First-principles data

Compound, Symmetry, Case, Functional, "Lowest phonon frequency at 24.5% shear strain (small-supercell wavevectors, translational modes excluded, negative if imaginary) [THz]"
TaN (tantalum mononitride), No. 187, "WC-type structure, in shear on (11-22) along [11-2-3], other stresses relaxed", r²SCAN, 2.21